| formula | symmetry | method | first-step weight loss due to O2 release [%] |
|---|---|---|---|
| K6Ir2O9 | P21/c | r²SCAN | 2.1 |